α-Al2O3(0001) bearing 15.3 bridging OH per nm² (hydroxylated), reaction O-H* + PCl3 → O-PCl2* + HCl (first ligand exchange), cell area 1.37 nm² by transition-state theory on HSE06-D3(BJ)//r2SCAN+rVV10 (remark: r2SCAN+rVV10 missed its lab check on barriers) => log10 of the rate of crossing the barrier in s⁻¹ (from the gas at 1 Torr, per free site, 100 °C) -0.7, log10 of the rate of crossing the barrier in s⁻¹ (from the gas at 1 Torr, per free site, 200 °C) -0.2, log10 of the rate of crossing the barrier in s⁻¹ (from the gas at 1 Torr, per free site, 300 °C) 0.1, log10 of the rate of crossing the barrier in s⁻¹ (from the gas at 1 Torr, per free site, 400 °C) 0.4, log10 of the rate constant of crossing the barrier in s⁻¹ (from the adsorbed state, 100 °C) 2.2, log10 of the rate constant of crossing the barrier in s⁻¹ (from the adsorbed state, 200 °C) 4.5
cubic InP (#216), In_P, charge +3, spin 1/2, about Cs symmetry, nucleus: In with 3 In at 2.87 to 3.06 Å and 2 P at 3.00 to 3.30 Å, part of the defect and with the most spin by DFT-HSE06 (remark: this charge is never the stable one) => net spin on the atom (in its Voronoi cell) 0.273 electrons, net s spin on the atom (in its PAW sphere) -0.006 electrons, net p spin on the atom (in its PAW sphere) 0.250 electrons, net d spin on the atom (in its PAW sphere) 0.010 electrons
polar orthorhombic ZrO2 (space group Pca2₁), (011) film, +3% biaxial strain, homogeneous switching via Pbcm with O crossing the cation planes by DFT (LDA) (remark: not checked against measurements) => switching barrier 128.3 meV per formula unit, spontaneous polarization (half the charge switched along c) 70.0 μC/cm²
Ba/Mo co-substituted Pca2₁ HfO2 (Ba on 3.12% of cation sites, Mo on 3.12% of cation sites), relaxed lattice parameters and positions (zero stress), one Hf30BaMoO64 SQS, no configurational averaging by DFT (LDA) => mean static permittivity (at fixed strain) 23.4, static permittivity along the long axis a (at fixed strain) 21.1, static permittivity along b (at fixed strain) 26.0, static permittivity along the polar axis c (at fixed strain) 23.2
bare GaN(10-10), recoil ejection of N from the surface, kick along the outward normal to the N atom, which has 3 N-Ga bonds to the surface and is outermost, 0.99 nm² cell at 0 K, one trajectory after a recoil of 8.135 eV by r2SCAN molecular dynamics => force pulling the N back (at 5.2 fs) 4.02 eV/Å, force pulling the N back (at 11.2 fs) 5.65 eV/Å, force pulling the N back (at 17.76 fs) 1.68 eV/Å, force pulling the N back (at 27.1 fs) 1.28 eV/Å, force pulling the N back (at 37.62 fs) 0.99 eV/Å, force pulling the N back (at 51.27 fs) 0.74 eV/Å
amorphous In-Ga-Zn-O (In:Ga:Zn = 3:1:1), Zn atom (bonded to 4 O and 1 H; to 5 O without the defect; 1.79 Å from the defect) at an O vacancy holding one H (charge +1; as H on metal; the missing O was bonded to 2 In and 2 Zn; nearest metals Zn at 1.7 Å, Zn at 1.8 Å, In at 2.5 Å, In at 2.7 Å and Zn at 3.6 Å) by LAK on r2SCAN geometries (remark: such values missed their lab check; a learned potential made the glass) => quadrupole coupling C_Q of ⁶⁷Zn 18.6 MHz
amorphous In-Ga-Zn-O (In:Ga:Zn = 2:2:1), In atom (bonded to 5 O; 3.20 Å from the defect) at interstitial H (charge +1; as a hydroxyl; nearest metals In at 2.7 Å, Zn at 2.9 Å, In at 3.0 Å, Zn at 3.0 Å and In at 3.0 Å) by HSE06 on r2SCAN geometries (remark: such values missed their lab check, which had only other elements; a learned potential made the glass; includes a lasting rearrangement of the glass) => quadrupole coupling C_Q of ¹¹⁵In 188 MHz
Ge(111) with a full layer of F, one on each top Ge atom, etch step (*Ge)2GeF2 + HCl(g) → (*Ge)GeClF2 + *GeH (HCl breaking the Ge-Ge back bond; once the site has reacted with 1 F2), 1.25 nm² supercell by r2SCAN+rVV10 (remark: not checked against measurements; an adsorbed atom starts beneath the surface; other bonds change too) => reaction energy (from the separated reactants to the product) -0.06 eV
HfSiO4 (I41/amd), Y on Hf's site next to interstitial H, in its lowest form at each charge by DFT-r2SCAN (remark: the pair may not be bound; not checked against measurements) => transition level above valence band (0/-2) 4.23 eV, pressure coefficient of the transition level's height above the valence band (0/-2) 8 meV/GPa, pressure coefficient of the transition level's depth below the conduction band (0/-2) 17 meV/GPa
a-InGaZnO4 obtained at a quenching rate of 270 K ps⁻¹, O atom (neighbours In at 2.09 Å (which has 3 O), In at 2.20 Å (5 O), In at 2.30 Å (6 O); 3.23 Å from the defect) at an O vacancy (charge 0; the missing O was bonded to 3 In and 1 Ga; nearest metals In at 1.5 Å, In at 2.1 Å, In at 2.4 Å, Ga at 2.8 Å and In at 3.7 Å), broadening of 1 eV, energy axis shifted so the ZnO peak matches experiment by r2SCAN with half a core hole (remark: such values missed their lab check; a learned potential made the glass) => onset of the O K-edge absorption (where the cross-section reaches 0.25 Mb) 530.24 eV, centroid of the O K-edge absorption (over 528 to 548 eV) 537.86 eV, peak energy of the O K-edge absorption (1st of 4 peaks) 533.2 eV, peak energy of the O K-edge absorption (2nd of 4 peaks) 537.8 eV, peak energy of the O K-edge absorption (3rd of 4 peaks) 540.8 eV, peak energy of the O K-edge absorption (4th of 4 peaks) 544.0 eV
wurtzite AlN (#186), S_N–V_N pair, charge -1, spin 1/2, about C1 symmetry, nucleus: Al with 3 N at 1.94 to 1.97 Å, with the most spin by r2SCAN on HSE06 geometries (remark: the isotropic part lacks core polarization) => isotropic ²⁷Al hyperfine coupling a 359 MHz, axial ²⁷Al hyperfine coupling b (A∥ = a + 2b) 18.0 MHz
CH3CH(CH3)OH adsorbed on the Mo(110) surface precovered with 5.3 × 10^14 I atoms/cm², supercell area of 1.12 nm² by rev-vdW-DF2 => shortest bond from adsorbate O to surface Mo 2.27 Å, C-C bond length within the adsorbate 1.52 Å, C-O bond length within the adsorbate 1.47 Å
SiH3CH3* dissociation to SiH2CH3* + H* over Ti-precovered (17.6 nm⁻²), Si-terminated C54-TiSi2(111), supercell area of 1.36 nm² by harmonic transition-state theory on optB88-vdW//rev-vdW-DF2 (remark: the same calculation in rev-vdW-DF2 missed its lab check on clean surfaces' barriers; the program warned about an electronic state; an adsorbed state may be short-lived; it may split as it lands) => log10 of the forward rate constant in s⁻¹ (200 °C) 12.9, log10 of the forward rate constant in s⁻¹ (300 °C) 12.9, log10 of the forward rate constant in s⁻¹ (400 °C) 12.9
amorphous Ta2O5 with 4.7 OH groups/nm², Al atom (in C4H10Al; bonded to 2 C, and to 2 O of the surface) of the adsorbed product of the step O-H* + AlEt3 → O-AlEt2* + C2H6, 0.79 nm⁻² coverage by HSE06 ΔSCF on r2SCAN+rVV10 geometries (remark: not checked against measurements; one small patch, and a learned potential made the glass; the surface is metastable, as it has a lower form; the product may have lower forms) => core-level Al 2p3/2 binding-energy shift (relative to Al bonded to 3 C in gaseous AlEt3) -1.89 eV
the reaction HCOOH* → HCOO* + H* on Ir(111) precovered with 1.9 (EtCp) per nm², 1.61 nm² cell by r2SCAN+rVV10//rev-vdW-DF2 (remark: the same calculation in rev-vdW-DF2 missed its lab check on clean surfaces' barriers; it binds differently on the clean surface; the clean surface's cell may differ in width) => energy of the transition state less that on the clean surface, both relative to the gas -0.09 eV
amorphous Ga-Zn oxide (Ga:Zn = 1:2), H atom (neighbours Ga at 1.61 Å (which has 3 O), Zn at 1.91 Å (3 O); nearest O at 2.62 and 2.70 Å) at an O vacancy holding one H (charge +1; as H on metal; the missing O was bonded to 2 Ga and 1 Zn; nearest metals Ga at 2.1 Å, Zn at 2.3 Å, Ga at 2.4 Å, Ga at 3.0 Å and Zn at 3.2 Å) by HSE06 on r2SCAN geometries (remark: such values missed their lab check, which had only other elements; a learned potential made the glass; includes a lasting rearrangement of the glass) => quadrupole coupling C_Q of ²H 0.057 MHz, field-gradient asymmetry η 0.54
zinc-blende ZnSe (#216), P_Se, spin-polarized, total moment 0 μB at charge state +1 and 1 μB at charge state 0 by DFT-r2SCAN (remark: one charge would lose its carrier to a band; from an extrapolated curve; such values missed their lab check) => relaxation energy (charge +1, from the geometry of charge 0) 0.59 eV
initially bare 4H-SiC(11-20), after adsorbing 3.7 HCl per nm², 1.07 nm² cell by r2SCAN+rVV10 (remark: from a provisional projection) => mean Cl-Si ICOHP (added Cl bonded to 1 Si) -7.27 eV, mean Cl-Si bond order ICOBI (added Cl bonded to 1 Si) 0.85
amorphous HfO2 film on amorphous Al2O3, Al atom (bonded to 3 O at 1.78 to 1.80 Å and 1 Al at 2.70 Å; 1.5 Å from the defect's centre; 5.6 Å into the amorphous Al2O3 from the interface) at an O vacancy (charge 0; 4.2 Å into the amorphous Al2O3 from the interface) in a stack by r2SCAN ΔSCF on HSE06 geometries (remark: atoms' shifts narrowly missed their lab check; one small model of the interface; the frozen core made Al's shifts 12% off in test molecules) => core-level Al 2p binding-energy shift (relative to the same atom without the defect) -0.87 eV
quartz (SiO2) (#154), N_O–Na_i pair, lowest formation energy configuration for each q by DFT-r2SCAN (remark: the supercell may bias an open shell's anisotropy; not checked against measurements) => lowest principal value of the elastic dipole (positive if it expands the crystal) (charge +1, Fermi level at the valence band top) 0.8 eV, middle principal value of the elastic dipole (positive if it expands the crystal) (charge +1, Fermi level at the valence band top) 2.8 eV, highest principal value of the elastic dipole (positive if it expands the crystal) (charge +1, Fermi level at the valence band top) 8.7 eV
loss of one H atom from adsorbed CH3CH2CH to the Rh(100) surface, leaving CH3CH2C* and H* by harmonic transition-state theory on rev-vdW-DF2 (remark: this method missed its lab check on barriers) => log10 of the forward rate constant in s⁻¹ (200 °C) 12.9, log10 of the forward rate constant in s⁻¹ (300 °C) 12.9, log10 of the forward rate constant in s⁻¹ (400 °C) 12.9, log10 of the backward rate constant in s⁻¹ (300 °C, per site at unit coverages) 5.3
Co (#194), C_i, ferromagnetic, CH4 and H2 partial pressures of 1 bar each, assuming no compound formation by PBEsol on rescaled RPBE geometries (remark: the same calculation in RPBE missed its lab check on heats of solution) => log10 of the solubility in C atoms per host atom (100 °C) -16.1, log10 of the solubility in C atoms per host atom (400 °C) -6.7, log10 of the solubility in C atoms per host atom (800 °C) -2.0
the reaction Al(CH3)2Cl* → Al(CH3)Cl* + CH3* on Al-terminated θ-CuAl2(001) precovered with 2.2 hfac per nm², 1.83 nm² cell, hfac: hexafluoroacetylacetonate by r2SCAN+rVV10//rev-vdW-DF2 (remark: the same calculation in rev-vdW-DF2 missed its lab check on clean surfaces' barriers; the layer has a lower arrangement that the search missed; counts from the reactant's rearranged layer; the top may be too high, as its layer is in a higher form than the reactant's; the search may have missed a lower arrangement of the layer; it binds differently on the clean surface; the clean surface's cell may differ in width) => energy of the transition state less that on the clean surface, both relative to the gas 0.59 eV
MgO (Fm-3m), B on Mg's site next to F on O's site, charge -1, spin 1/2, about Cs symmetry, nucleus: Mg with 5 O at 2.02 to 2.42 Å and 1 B at 2.25 Å, 2.25 Å from the atom with the most spin by DFT-HSE06 => quadrupole coupling eQVzz/h of ²⁵Mg -11.4 MHz, field-gradient asymmetry η 0.44, net spin on the atom (in its Voronoi cell) 0.083 electrons, net s spin on the atom (in its PAW sphere) 0.021 electrons, net p spin on the atom (in its PAW sphere) 0.014 electrons, net d spin on the atom (in its PAW sphere) 0.005 electrons